triclinic Cu₂Hg₃S₂Cl₆ (space group P-1) was studied in r²SCAN+rVV10, where its D_calc equals 5.07 g/cm³, its ΔE vs. competing phases equals 55 meV atom⁻¹ and its atomization energy per atom equals 2.50 eV per atom.

NaAcO2 (space group R-3m) was studied in DFT (r2SCAN), where its D_calc equals 6.67 g/cm³ and its atomization energy per atom equals 5.30 eV per atom.

hexagonal Zr₃Bi₂Te (space group P6₃/mmc) (spin-restricted) was studied in DFT (r2SCAN), where its D_calc equals 8.52 g/cm³, its atomization energy per atom equals 4.54 eV per atom and its density of states at the Fermi energy equals 0.63 per eV per atom.

Ni2PtO6 (space group P-31m) was studied in r²SCAN+rVV10, where its D_calc equals 7.29 g/cm³, its ΔE vs. competing phases equals 50 meV atom⁻¹ and its atomization energy per atom equals 4.48 eV per atom.